an intermediate of the gas-phase ligand exchange Mo((CH3)3CN)2(N(CH3)2)2 + AlH3 → MoH((CH3)3CN)2(N(CH3)2) + AlH2(N(CH3)2) (S = 0, new bonds formed and old bonds not yet broken) was studied in ωB97X-D3(BJ), where its Mo-N bond length (bond that breaks during the reaction) equals 2.21 Å, its Mayer bond order of the Mo–N bond broken in the reaction equals 0.46, its Al-H bond length (bond that breaks during the reaction) equals 1.67 Å, its Mayer bond order of the Al–H bond broken in the reaction equals 0.56, its Mo–H distance (bond formed in the reaction) equals 1.94 Å and its MBO of the Mo–H bond that forms in the reaction equals 0.32.